[PBEsol] AsIn3Sb2 [P3m1], +1.5% biaxial strain in the (0001) plane (remark: doubtful): DOS within ~0.2 eV of EF = 0.047 states/eV per atom
[PBEsol] Mn-Fe-Co-Ni compound MnFeCoNi5 [Pmm2], +1% biaxial strain in the (001) plane: DOS within ~0.2 eV of EF = 0.831 states/eV per atom, spin polarisation in the vicinity of the Fermi level = -14.31 %, maximum local spin moment = 3.115 Bohr magnetons, total energy per atom referenced to zero strain = 1.582 meV atom⁻¹, ⟨σ∥⟩ (tension positive) = 2.406 GPa